amorphous InGaZnO4 (cooled at 3 K/ps), O atom (bonded to 2 In and 2 Ga; 3.98 Å from the defect) at interstitial H (charge +1; as a hydroxyl; nearest metals Ga at 2.3 Å, In at 2.5 Å, In at 2.8 Å, In at 3.1 Å and Zn at 3.2 Å) / LAK on r²SCAN geometries (remark: such values missed their lab check; a learned potential made the glass) / NQCC C_Q for ¹⁷O: -2.03 MHz